Simulation summary

GaAs, complex of a missing gallium atom and an arsenic-on-gallium antisite defect (V_Ga–As_Ga), charge -2, spin 1/2, about Cs symmetry, nucleus: As with 4 As at 2.50 to 2.58 Å, part of the defect, 2.58 Å from the atom with the most spin
functional: DD-PBE0 on HSE06 geometries
remark: the isotropic part lacks core polarization
Fermi contact hyperfine constant of ⁷⁵As: 2253 MHz
⁷⁵As anisotropic HFCC (A∥ − A_iso)/2: 13.9 MHz

4H-SiC (P63mc), As on Si's site next to Sc on Si's site, 4H polytype, charge +1, spin 1/2, on the hexagonal site of Si and the quasi-cubic site of Si, about Cs symmetry, nucleus: As with 4 C at 1.88 to 1.94 Å, part of the defect, 5.11 Å from the atom with the most spin
functional: r²SCAN on HSE06 geometries
remark: the isotropic part lacks core polarization; in a test radical the isotropic part was over 25% off the all-electron value
Fermi contact hyperfine constant of ⁷⁵As: 0.30 MHz
⁷⁵As anisotropic HFCC (A∥ − A_iso)/2: 0.19 MHz